magnesium gold tin sulfide MgAu2SnS4 in I-42m, #121 by DFT-HSE06 -> computed direct band gap 0.598 eV, hole conductivity effective mass (directional harmonic mean) 0.269 mₑ
Bi1 P2 Sc3 in P6_3/mmc, #194, uniaxial [0001] strain of -3% by DFT-PBEsol -> cell volume per atom 20.2 A^3/atom
tantalum monoarsenide (TaAs) in I4_1md, #109, uniaxial [100] strain of -2% by DFT-PBEsol -> E_strain 3.857 meV atom⁻¹, uniaxial stress σ (positive in tension) -3.901 GPa
FeCuGa2 in P4/mmm, +2.4% uniaxial strain along [001] by DFT (LDA) (remark: doubtful: it relaxed to a cell whose proportions differ from the given one's by over 8%) -> magnetic moment per atom 0.18 μB/atom